Calculated properties

Y_Mo in Mo3Al (Pm-3n, No. 223) (chemical-potential range limited by precipitation of the pure elements or by vacancies forming spontaneously, without other compounds as competing phases) was studied in r2SCAN (remark: not checked against measurements), where its defect formation energy of dissolved Y, Mo-rich chemical potentials, bulk Y reference equals 2.15 eV and its defect formation energy of dissolved Y, Al-rich chemical potentials, bulk Y reference equals 1.81 eV. an extra Rh atom in hydrogenated amorphous silicon carbonitride (SiCN:H) with 21% H (charge +1, Fermi level at mid-gap, mean over cells' lowest sites) was studied in DD-PBE0 on r²SCAN geometries (remark: not checked against measurements; the glass is a bond-switching model; the guest binds to a flaw of the glass in some cells; the glass settled further in some cells), where its solution energy with a gas-phase Rh atom as reference equals -4.36 eV. amorphous Pd80Si20 with one added Bi atom (relaxed from the largest voids, site-averaged) was studied in PBEsol on r²SCAN geometries (remark: not checked against measurements; a learned potential made the glass), where its E_sol (ref. bulk Bi) equals 0.10 eV and its insertion energy at the transition state of the easiest hop, with respect to bulk Bi equals 1.00 eV. Within PBEsol on rescaled r²SCAN geometries, S trapped at a vacancy of N in MoN (Pnma) (S next to 6 Mo and 6 N, including the vacancy's formation, S taken from S2 gas, removed N referred to the pure element) (remark: not checked against measurements; the defect's cell may have distorted, which slightly raises its energy) is found to have a dissolution energy neglecting zero-point vibrations of 1.58 eV and a heat of solution with the ZPE correction calculated in r2SCAN of 1.64 eV. The V_Ta–H complex in Ta5N6 (P63/mcm, No. 193) (lowest-energy V_Ta site, H neighbors: 1 N, incl. E_f(V_Ta), μ_H from H2(g), μ_Ta from pure Ta) was studied in RPBE on rescaled r²SCAN geometries (remark: not checked against measurements; the real crystal is probably full of vacancies, unlike this ideal one; a site further from the vacancy may bind it more), where its dissolution energy neglecting zero-point vibrations equals 0.38 eV and its heat of solution with the ZPE correction calculated in r2SCAN equals 0.54 eV. amorphous Si3N4 with one added Nb atom (q = +1, midgap Fermi level, mean over the most stable site in each supercell) was studied in r²SCAN+rVV10 on r²SCAN geometries (remark: not checked against measurements; a learned potential made the glass; the guest binds to a flaw of the glass in some cells), where its E_sol (ref. bulk Nb) equals 1.06 eV and its solution energy with a gas-phase Nb atom as reference equals -5.70 eV. He_i in aluminium (Fm-3m, No. 225) (lowest-energy site, relative to He gas) was studied in r²SCAN+rVV10 on rescaled r²SCAN geometries (remark: not checked against measurements), where its dissolution energy neglecting zero-point vibrations equals 3.81 eV and its heat of solution with the ZPE correction calculated in r2SCAN equals 3.89 eV. Within r2SCAN, Ge_Si in nickel disilicide (Fm-3m, No. 225) (chemical-potential range limited by precipitation of the pure elements or by vacancies forming spontaneously, without other compounds as competing phases) (remark: not checked against measurements) is found to have a defect formation energy of dissolved Ge, Ni-rich chemical potentials, bulk Ge reference of 0.37 eV and a defect formation energy of dissolved Ge, Si-rich chemical potentials, bulk Ge reference of 0.54 eV. amorphous MoN with one added Ga atom (relaxed from the largest voids, site-averaged) was studied in PBEsol on r²SCAN geometries (remark: not checked against measurements; a learned potential made the glass), where its E_sol (ref. bulk Ga) equals 0.16 eV. Ga_Al in Ru2Al3 (I4/mmm, No. 139) (most stable of the symmetry-inequivalent sites) was studied in optB86b-vdW on r²SCAN geometries (remark: not checked against measurements), where its solution energy of Ga relative to bulk Ga and bulk Al equals 0.58 eV. The V_Ti–Br complex in titanium monoaluminide (P4/mmm, No. 123) (relative to the vacancy-free host, Br adjacent to 4 Ti and 8 Al, HBr as Br source and H2 as by-product, pure Ti as reservoir for the removed Ti) was studied in RPBE on rescaled r²SCAN geometries (remark: not checked against measurements; run without spin, though r2SCAN would give the crystal moments), where its dissolution energy neglecting zero-point vibrations equals 2.86 eV and its heat of solution with the ZPE correction calculated in r2SCAN equals 2.86 eV. Within optB86b-vdW on r²SCAN geometries, Cr on Mo's site in Mo2C (Pbcn) (rich limits set by the pure elements or spontaneous vacancies, ignoring other compounds) (remark: not checked against measurements) is found to have a defect formation energy of dissolved Cr, Mo-rich chemical potentials, bulk Cr reference of 0.36 eV and a defect formation energy of dissolved Cr, C-rich chemical potentials, bulk Cr reference of 0.08 eV.